{"formula": "pristine AlN(10-10)", "case": "surface Al atom (bonded to 3 N, and to N of the adsorbate; level with the adsorbate-free surface's top heavy atom; one of 2 alike) beside intact adsorbed SiMe2(NMe2)2, areal coverage of 1.08 per square nanometer", "xc": "HSE06 ΔSCF on r2SCAN+rVV10 geometries", "remark": "its lab check passed, but had no case like this; its calibration, in a metal, may not carry over; at best metastable, as a reacted form is lower", "aluminum 2p3/2 ionisation energy referred to the adsorbate-free surface's vacuum level after calibration against a single measured line [eV]": 77.90}
{"formula": "bare (0001) surface of α-Al2O3", "case": "surface Al atom (bonded to 3 O, and to N of the adsorbate; 0.3 Å above the adsorbate-free surface's top heavy atom) beside intact adsorbed N2H4, areal coverage of 0.73 per square nanometer", "xc": "r2SCAN ΔSCF on r2SCAN+rVV10 geometries", "remark": "its calibration, in a metal, may not carry over", "aluminum 2p3/2 ionisation energy referred to the adsorbate-free surface's vacuum level after calibration against a single measured line [eV]": 78.30}
{"formula": "pristine RuAl(110)", "case": "surface Al atom (bonded to 6 Ru and 3 Al, and to Cl of the adsorbate; level with the adsorbate-free surface's top heavy atom; one of 3 alike) beside reacted SiMeCl3 (split into CH3Si (on Al and Ru) and 3 × Cl (on Al and Ru)), areal coverage of 1.00 per square nanometer", "xc": "r2SCAN ΔSCF on r2SCAN+rVV10 geometries", "remark": "its lab check passed, but had no case like this; its calibration, in a metal, may not carry over; other products may be lower", "EB(Al 2p3/2) (EF = 0, calibrated to one experimental line) [eV]": 72.24}
{"formula": "am-SiO2 with a surface OH concentration of 4.1 per nm²", "case": "Al atom (in C2H6Al; bonded to 2 C, and to 2 O of the surface) of reacted AlMe3 (split into C2H6Al (on O) and CH3 (on Si)), areal coverage of 0.69 per square nanometer", "xc": "HSE06 ΔSCF on r2SCAN+rVV10 geometries", "remark": "its lab check passed, but had no case like this; one small patch, and a learned potential made the glass; the surface is metastable, as it has a lower form; its calibration, in a metal, may not carry over; other products may be lower", "aluminum 2p3/2 ionisation energy referred to the adsorbate-free surface's vacuum level after calibration against a single measured line [eV]": 79.07}
{"formula": "bare Al(111)", "case": "surface Al atom (bonded to 6 Al, and to Cl of the adsorbate; 0.6 Å above the adsorbate-free surface's top heavy atom; one of 2 alike) beside the adsorbed product of the step MoCl4* → MoCl3* + Cl* (earlier: MoCl5 dissociates at its bond to Cl), coverage 0.91 per nm²", "xc": "PBEsol ΔSCF on r2SCAN+rVV10 geometries", "remark": "its lab check passed, but had no case like this; the product may have lower forms", "EB(Al 2p3/2) (EF = 0, calibrated to one experimental line) [eV]": 72.97, "Al 2p3/2 core-level shift with respect to the substrate line [eV]": 0.32}
{"formula": "gaseous methylaluminium (AlMe)", "case": "Al atom (bonded to C), single molecule in vacuum", "xc": "RPBE ΔSCF on r2SCAN+rVV10 geometries", "remark": "its lab check passed, but lacked some of these elements; its calibration, in a metal, may not carry over", "Al 2p3/2 XPS binding energy on the vacuum scale with single-line experimental calibration [eV]": 80.80}
{"formula": "pristine NiAl(110)", "case": "surface Al atom (bonded to 6 Ni and 3 Al, and to O of the adsorbate; 0.1 Å above the adsorbate-free surface's top heavy atom; one of 3 alike) beside reacted O3 (split into 3 × O (on Al and Ni)), areal coverage of 1.08 per square nanometer", "xc": "r2SCAN ΔSCF on r2SCAN+rVV10 geometries", "remark": "its lab check passed, but had no case like this; its calibration, in a metal, may not carry over; other products may be lower", "EB(Al 2p3/2) (EF = 0, calibrated to one experimental line) [eV]": 72.72}
{"formula": "pristine rhodium (111) substrate", "case": "Al atom (bonded to H and 2 C, and to 3 Rh of the surface) of intact adsorbed AlHMe2, areal coverage of 1.01 per square nanometer", "xc": "r2SCAN ΔSCF on r2SCAN+rVV10 geometries", "remark": "its lab check passed, but had no case like this; its calibration, in a metal, may not carry over; at best metastable, as a reacted form is lower", "EB(Al 2p3/2) (EF = 0, calibrated to one experimental line) [eV]": 72.80}